Computed values

According to PBE, Zr2SnGeO8 [Immm] has a hole effective mass mh* harmonically averaged over directions of 1.663 m₀. According to LDA, In2Al5AsSbP5 [Cm] has a hole effective mass mh* harmonically averaged over directions of 0.363 m₀. At the vdW-DF2 level, hafnium germanate [Cmmm] shows a hole effective mass mh* harmonically averaged over directions of 1.714 m₀. According to PBEsol, Mg2Zn5CdO8 [P1] has a hole effective mass mh* harmonically averaged over directions of 0.662 m₀ and an E_mix (ref. MgZn3O4 and MgCd3O4, both Cmc21) of 10.94 meV atom⁻¹. At the PBE+D3(BJ) level, BiSb3Se4Te2 [Pm] (remark: doubtful: the gap is so narrow that the bands may be inverted) shows a hole effective mass mh* harmonically averaged over directions of 0.117 m₀. According to rSCAN, a sheet of ZrSn2SeS5 has a hole effective mass mh* harmonically averaged over directions of 0.489 m₀. At the r2SCAN level, Ga4AlP4As [Cm] shows a hole effective mass mh* harmonically averaged over directions of 0.236 m₀. According to PBE, Sc4InAl2N7 [Cm] has a hole effective mass mh* harmonically averaged over directions of 0.517 m₀. At the PBE+D3(BJ) level, a 2D form of ordered W0.5Mo0.5O2 [Cm] (N = 2 layers) shows a hole effective mass mh* harmonically averaged over directions of 0.480 m₀. According to r2SCAN, aluminium niobate [Pnc2] has a hole effective mass mh* harmonically averaged over directions of 2.021 m₀. At the PW91 level, boron monoarsenide [P3m1] (remark: doubtful) shows a hole effective mass mh* harmonically averaged over directions of 0.283 m₀. At the PBEsol level, Zn2SnSiN4 [Pc] (remark: doubtful) shows a hole effective mass mh* harmonically averaged over directions of 0.906 m₀.